First-principles data

Task: estimate the r2SCAN+rVV10 result for NiCo5Te12 (C2/m).
Answer: distance between the nearest cobalt and tellurium atoms 2.53 Å and distance between the nearest nickel and tellurium atoms 2.55 Å

Task: estimate the r2SCAN+rVV10 result for Bi4Pd3Sr2 (I4/mmm).
Answer: distance between the nearest palladium and bismuth atoms 2.70 Å and distance between the nearest strontium and palladium atoms 3.32 Å

Q: What does DFT-r2SCAN give for NiRu2IrAl4 (R-3m)?
A: The distance between the nearest ruthenium and aluminum atoms is 2.50 Å, the distance between the nearest nickel and aluminum atoms is 2.54 Å and the distance between the nearest iridium and aluminum atoms is 2.56 Å.

Q: What does r2SCAN+rVV10 give for SnTlLiS2 (C2/m)?
A: The distance between the nearest lithium and sulfur atoms is 2.37 Å, the distance between the nearest tin and sulfur atoms is 2.55 Å and the distance between the nearest thallium and sulfur atoms is 3.11 Å.